Computed values

Compound & Symmetry & Case & Theory & Remark & Result \\
\hline
SnSi4C3Ge2 & P3m1 & - & GFN1-xTB (tight binding) & - & density of states N(E) averaged over approximately E_F ± 0.4 eV 0.112 states/eV per atom; modulus of rigidity (Hill average) 50.55 GPa; Young's modulus (Voigt–Reuss–Hill average) 132.1 GPa; elastic tensor component C11 181.1 GPa; elastic tensor component C12 68.26 GPa; elastic tensor component C13 72.91 GPa \\
AlAuLi2As2 & R3m & - & PBE+D3(BJ) & - & density of states N(E) averaged over approximately E_F ± 0.4 eV 0.121 states/eV per atom \\
famatinite Cu3SbS4 & I-42m & As at the Sb position (As(Sb)), substitution level 1/4 & BLYP & - & density of states N(E) averaged over approximately E_F ± 0.4 eV 0.284 states/eV per atom \\
Pb2RuFeO6 & Fm-3m & - & PBE & not the ground state; doubtful & density of states N(E) averaged over approximately E_F ± 0.4 eV 0.458 states/eV per atom \\
InTiZrC & P-6m2 & neutral Ti self-interstitial (Ti(i)), simulation box of 32 atoms & PBEsol & - & density of states N(E) averaged over approximately E_F ± 0.4 eV 0.480 states/eV per atom \\
WHfC2 & P-6m2 & - & r2SCAN & - & density of states N(E) averaged over approximately E_F ± 0.4 eV 0.517 states/eV per atom \\
Th2SiGe & Pmc21 & neutral Ge interstitial, 32-atom cell & r²SCAN+rVV10 & - & density of states N(E) averaged over approximately E_F ± 0.4 eV 0.595 states/eV per atom \\
GeCSn14 & F-43m & - & rSCAN & - & density of states N(E) averaged over approximately E_F ± 0.4 eV 0.216 states/eV per atom \\
Si3CGe2 & I-4m2 & B at the C position (B(C)), substitution level 1/5 & PBEsol & - & density of states N(E) averaged over approximately E_F ± 0.4 eV 0.160 states/eV per atom \\
ordered Ni2Ge0.25Si0.75 & Pm & Zn at the Ni position (Zn(Ni)) (site 5 of 8), substitution level 1/16 & r²SCAN+rVV10 & - & density of states N(E) averaged over approximately E_F ± 0.4 eV 0.406 states/eV per atom \\
Pt3ZrSi4 & Pm & Ta at the Zr position (Ta(Zr)), 1 in every 4, with -3% equibiaxial strain parallel to (001) in the ordered crystal's frame & PBEsol & - & density of states N(E) averaged over approximately E_F ± 0.4 eV 0.449 states/eV per atom \\
Ge2SiC & P3m1 & neutral Ge-on-C antisite, 36-atom cell & LDA & - & density of states N(E) averaged over approximately E_F ± 0.4 eV 0.134 states/eV per atom \\